Crystal; Space group; System; Functional; Remark; Result
Nb2Ni2GeSi3; Pm; -; WC; -; electronic density of states near the Fermi level (within about 0.2 eV) 0.458 states/eV per atom
Fe4C (iron carbide); Pm-3m; in the unit cell of Fe4N; PBE; -; "electronic density of states near the Fermi level (within about 0.2 eV) 0.971 states/eV per atom; degree of spin polarisation around EF -75.12 %; max. atomic spin moment ms 3.000 Bohr magnetons"
Nb-Mo-Al compound NbMoAl4; F222; under an applied pressure of 15 GPa; PBE; -; electronic density of states near the Fermi level (within about 0.2 eV) 0.757 states/eV per atom
NbRh; Pmma; -; r2SCAN; -; "electronic density of states near the Fermi level (within about 0.2 eV) 0.948 states/eV per atom; average Fermi velocity 4.209 10⁵ m/s"
Au3In; P-6m2; -; PBEsol; -; "electronic density of states near the Fermi level (within about 0.2 eV) 0.262 states/eV per atom; E − E(P-3m1) 6.83 meV atom⁻¹"
TaMoSe3Te; -; free-standing 2D crystal, biaxial in-plane strain ε = -1%; r2SCAN; -; "electronic density of states near the Fermi level (within about 0.2 eV) 0.501 states/eV per atom; energy difference ΔE with respect to the unstrained lattice 3.024 meV atom⁻¹; avg. in-plane σ2D (tension > 0) -1.319 N/m"
Cr3Si (trichromium silicide); Pm-3n; -; PBE; -; electronic density of states near the Fermi level (within about 0.2 eV) 0.706 states/eV per atom
AgInSe2 (silver indium selenide); I4_1/amd; -; r2SCAN; -; "electronic density of states near the Fermi level (within about 0.2 eV) 0.223 states/eV per atom; E − E(I-42d) 92.15 meV atom⁻¹"
TaGaAs (tantalum gallium arsenide); C2; -; PBE; -; electronic density of states near the Fermi level (within about 0.2 eV) 0.426 states/eV per atom
Cu-Hf compound CuHf; Pm-3m; -; RPBE; doubtful; electronic density of states near the Fermi level (within about 0.2 eV) 1.579 states/eV per atom
bcc tantalum; -; -; PBEsol; -; "electronic density of states near the Fermi level (within about 0.2 eV) 1.302 states/eV per atom; average Fermi velocity 6.134 10⁵ m/s; E − E(P42/mnm) -12.70 meV atom⁻¹"
CoAgSi2 (cobalt silver silicide); Pmn2_1; -; vdW-DF-C09; doubtful: it relaxed to a cell whose proportions differ from the given one's by over 8%; electronic density of states near the Fermi level (within about 0.2 eV) 0.417 states/eV per atom
TaMoO4 (tantalum molybdenum oxide); -; free-standing 2D crystal, biaxial in-plane strain ε = +0.75%; PBEsol; -; "electronic density of states near the Fermi level (within about 0.2 eV) 0.289 states/eV per atom; energy difference ΔE with respect to the unstrained lattice 2.456 meV atom⁻¹; avg. in-plane σ2D (tension > 0) 2.338 N/m"
CuZr; Cm; +2% biaxial strain in the (100) plane; PBE; -; electronic density of states near the Fermi level (within about 0.2 eV) 1.049 states/eV per atom
W2GeSi3; Amm2; uniaxial [100] strain of -2%; PBEsol; doubtful: the k-mesh, or the interpolation on it, may be too coarse; electronic density of states near the Fermi level (within about 0.2 eV) 0.133 states/eV per atom
MoPAs; Cmc21; +1.2% uniaxial strain along [100]; LDA; -; electronic density of states near the Fermi level (within about 0.2 eV) 0.192 states/eV per atom
Ru2GeSi; P2_1/m; -; PBEsol; -; electronic density of states near the Fermi level (within about 0.2 eV) 0.688 states/eV per atom
rock-salt HfC; Fm-3m; +1.5% biaxial strain in the (110) plane; r2SCAN; -; "electronic density of states near the Fermi level (within about 0.2 eV) 0.120 states/eV per atom; energy difference ΔE with respect to the unstrained lattice 9.315 meV atom⁻¹; average in-plane normal stress (+ tensile, − compressive) 8.148 GPa"
CaCuOS; Cmcm; -; PBEsol; -; electronic density of states near the Fermi level (within about 0.2 eV) 0.596 states/eV per atom
Au-In compound Au2In; P6_3/mmc; under an applied pressure of 10 GPa; PBEsol+SOC; -; electronic density of states near the Fermi level (within about 0.2 eV) 0.229 states/eV per atom
orthorhombic nickel germanide; Pnma; -; PBEsol; -; electronic density of states near the Fermi level (within about 0.2 eV) 0.329 states/eV per atom
PtPbSTe; R3m; -; r2SCAN; -; "electronic density of states near the Fermi level (within about 0.2 eV) 0.392 states/eV per atom; average Fermi velocity 6.860 10⁵ m/s"
Ag-Cu-Al compound AgCuAl; Imm2; uniaxial [001] strain of +2%; PBE; -; "electronic density of states near the Fermi level (within about 0.2 eV) 0.238 states/eV per atom; average Fermi velocity 10.92 10⁵ m/s; energy difference ΔE with respect to the unstrained lattice 0.510 meV atom⁻¹; stress along the uniaxial loading direction (positive for tension) 0.819 GPa"
Sb2S2Te; I4/mmm; -; r2SCAN; doubtful; electronic density of states near the Fermi level (within about 0.2 eV) 0.115 states/eV per atom